Simulation summary

Compound; Case; Functional; Remark; Atoms-in-molecules (AIM) charge on C in the ground state [e]; C Bader charge (core-hole state, incl. hole charge) [e]; Increase in the adsorbate's Bader electron population with the core hole (an overestimate of the charge transfer); max–min spread in initial-state C 1s chemical shifts among like atoms [eV]
α-cristobalite SiO2(101) with 4.9 single silanols per nm²; "C atom (in a molecule with no bond to the surface; bonded to 3 H and O; one of 3 alike) of intact adsorbed SiPh(OMe)3, coverage 0.61 per nm²"; r2SCAN on r2SCAN+rVV10 geometries; -; 0.51; -0.57; 0.05; 0.19
a-Si3N4 surface at coverages of 4.3 nm⁻² for NH2 and 4.3 nm⁻² for NH; "C atom (in C4H8O; bonded to 2 H and 2 C; one of 2 alike) of reacted butanal (inserted into a surface Si-N bond), adsorbate coverage of 0.86 per nm²"; r2SCAN on r2SCAN+rVV10 geometries; "one small patch, and a learned potential made the glass; the surface is metastable, as it has a lower form; other products may be lower"; 0.09; -1.08; 0.21; 0.08